Calculated properties

Formula; Space group; System; Theory; Result; experiment
Ga3AlAs2Sb2; P3m1; -2% biaxial strain in the (11-20) plane; PBEsol; "lattice parameter a 4.111 Å; lattice parameter c 13.40 Å; density 5.240 g/cc; avg. NN distance r_NN 2.492 Å; shortest Sb nearest-neighbour distance 2.565 Å; longest Sb bond length in the first coordination shell 2.620 Å"; -
AgTaO3; C2/m; -1.6% biaxial strain in the (010) plane; r²SCAN; "lattice parameter a 9.371 Å; length of lattice vector b 8.489 Å; lattice parameter c 7.099 Å; density 7.943 g/cc; avg. NN distance r_NN 1.948 Å; shortest O nearest-neighbour distance 1.805 Å"; unstrained AgTaO3 (perovskite type): density 9.244 g/cm³ (X-ray cell volume)
B3PAsSb; Cm; +1.6% uniaxial strain along [100]; r²SCAN; "lattice parameter a 11.56 Å; length of lattice vector b 3.423 Å; lattice parameter c 4.869 Å; density 4.972 g/cc; avg. NN distance r_NN 2.039 Å; shortest Sb nearest-neighbour distance 2.216 Å"; -
Fr4AuBr3; Cmmm; -; HSE06; "lattice parameter a 10.63 Å; length of lattice vector b 15.02 Å; lattice parameter c 5.307 Å; density 5.206 g/cc; avg. NN distance r_NN 3.753 Å"; -
CsAu; P-6m2; -; HSE06; "lattice parameter a 5.068 Å; lattice parameter c 4.565 Å; density 5.394 g/cc; avg. NN distance r_NN 3.711 Å"; CsAu (CsCl type, Pm-3m): density 7.065 g/cm³
MgCd3Hg2S6; P3m1; +0.8% uniaxial strain along [11-20]; HSE06; "lattice parameter a 4.152 Å; lattice parameter c 20.18 Å; density 5.234 g/cc; avg. NN distance r_NN 2.528 Å; shortest Mg nearest-neighbour distance 2.456 Å; longest Mg bond length in the first coordination shell 2.502 Å"; -
Al2PSb; R3m; +1.5% uniaxial strain along [0001]; HSE06; "lattice parameter a 4.097 Å; lattice parameter c 41.09 Å; density 3.447 g/cc; avg. NN distance r_NN 2.477 Å; shortest Al nearest-neighbour distance 2.390 Å; longest Al bond length in the first coordination shell 2.681 Å"; -
Ba3SeO6; R-3; -; HSE06; "lattice parameter a 6.117 Å; lattice parameter c 14.53 Å; density 6.212 g/cc; avg. NN distance r_NN 2.072 Å; average distance from Ba to its 6 nearest neighbors 2.745 Å"; -